DFT results

zinc manganese niobium oxide Zn2Mn2Nb2O9 (space group P-3c1, trigonal), at T = 300 K / r2SCAN+U / lattice thermal conductivity 2.1 W/(m K) / isotopically pure lattice thermal conductivity 2.1 W/(m K) / lattice thermal conductivity in 100 nm grains 1.9 W/(m K) / lattice thermal diffusivity 0.73 mm²/s / isochoric heat capacity 2.88 MJ/(m³ K) / heat capacity weighted anharmonic linewidth percent of frequency 5.0